Calculated properties

HSE06 hybrid DFT gives a neutral Ru-on-Mo antisite (site 2 of 2) in NbMo2RuN4 [P3m1] (32-atom cell, from the pure elements) (remark: doubtful: it includes the strain energy of another functional's geometry) a ΔEf of 2.12 eV.
r2SCAN+D4 predicts that the (10-11) surface of GaIn2Sr4 [R-3m, #166] (film 4.8 angstroms in thickness) has an E_vac − EF of 2.35 eV.
DFT-LDA gives Zr substituting for Sc in Sc2SbTe [R-3m] (1 in 14) a DOS near EF (about ±0.4 eV) of 0.556 states/eV per atom.
MS1 predicts that Sc substituting for Pt in 1T-PtSe2 [P-3m1] (1 in 9) (remark: doubtful: it includes the strain energy of another functional's geometry) has an energy of substitution of -2.71 eV.
DFT (PBEsol) predicts that the (10-10) surface of F6Tl2Zr [P-3m1, #164] (film 15.8 angstroms in thickness) has a CBM depth below vacuum of 2.20 eV.
DFT (PBEsol) gives neutral hydrogen in an interstitial position in Cr2GeMnS6 [R3, #146] (vs. pure elements, 30 atoms/cell) a ΔEf of 0.66 eV.
DFT (PBEsol) gives the (10-10) surface of Cd6Se5Te [P31m, #157] (film 6.5 angstroms in thickness) a CBM depth below vacuum of 3.97 eV.
PBEsol+DMFT gives the (110) surface of Ge3Ni2O8 [C2/m, #12] (film 14.6 angstroms in thickness) a maximum long-time d-shell magnetic moment in the paramagnetic phase of 1.906 Bohr magnetons and a maximum equal-time d-shell moment of 1.934 Bohr magnetons.
OFR2 gives the (010) surface of Cs2STe2Zn2 [C2/m, #12] (film 11.0 angstroms in thickness) a CBM depth below vacuum of 2.26 eV.
DFT (PBEsol) gives GeLaMn2Si [I4mm, #107] a transverse acoustic velocity vT in polycrystalline form of 3.077 km/s and a θD^el of 396.5 K.
HISS gives the (110) surface of AlFeMnNb [F-43m, #216] (film 6.2 angstroms in thickness) a net magnetic moment μ of 1.23 μB/atom.
r2SCAN meta-GGA predicts that CoPt2Cu4 [Immm] has a net magnetic moment μ of 0.30 μB/atom.
r2SCAN meta-GGA predicts that a neutral vacant niobium site (14-fold site) in InNb3 [P4/mmm, #123] (niobium-rich, 32 atoms/cell) has a ΔEf of 3.00 eV.
DFT (PBEsol) gives the (010) surface of NbW2Mo3 [Cmmm] (19.0 Å film) a DOS near EF (about ±0.2 eV) of 0.816 states/eV per atom.
HSE06 hybrid DFT gives a two-dimensional structure of FeS6Ta2 [C2/m, #12] (number of layers: 2) a largest on-site spin moment of 2.526 Bohr magnetons.
r2SCAN meta-GGA gives a neutral Sn vacancy (site 1 of 2) in a sheet of MgSn3O4 (32-atom cell) (remark: doubtful) a VBM depth below vacuum of 5.00 eV.
optPBE-vdW predicts that a neutral Ga vacancy (site 3 of 4) in InGa4AlSb6 [Pm] (24-atom cell) has a theoretical highest occupied to lowest unoccupied eigenvalue gap of 0.000 eV.
HSE06 hybrid DFT gives the (10-10) surface of Al3Hf3Ir2Rh [P-62m, #189] (film 18.6 angstroms in thickness) a DOS near EF (about ±0.2 eV) of 0.472 states/eV per atom.
HISS gives the (100) surface of CoCrAs2 [Pmn21] (10.4 Å film) (remark: doubtful: it includes the strain energy of another functional's geometry) a surface energy σ of 1.17 J m⁻².
rVV10 gives neutral tellurium on the selenium site (site 6 of 7) in MoSe7TeW3 [Pm, #6] (vs. pure elements, 24 atoms/cell) a ΔEf of 0.75 eV.
DFT (PBEsol) gives C2Hf3N3Zr2 [I4mm, #107] an elastic stiffness coefficient c33 of 575.8 GPa, an elastic stiffness coefficient c44 of 166.3 GPa, a ν_VRH of 0.210, a speed of sound (longitudinal, polycrystalline) of 6.893 km/s, a transverse acoustic velocity vT in polycrystalline form of 4.178 km/s and a θD^el of 602.0 K.
rMS-RPBEl predicts that the (100) surface of SrIrBN [P4/nmm] (9.4 Å film) (remark: doubtful: it includes the strain energy of another functional's geometry) has a surface energy σ of 1.49 J m⁻².
PET-OMat-S (machine-learned potential) gives a neutral vacant germanium site (site 2 of 3) in Ge3SeSnTe3 [R3m, #160] (vs. pure elements, 32 atoms/cell) a ΔEf of 0.02 eV.
r2SCAN meta-GGA predicts that the (110) surface of Mg2Zn3Ga4 [Fmmm] (8.8 Å film) (remark: doubtful: the cells may differ in a second way, such as a distortion that only some of them made, so their differences needn't come from the stated change) has a separation of the film's two opposite outermost atomic planes of 8.097 Å.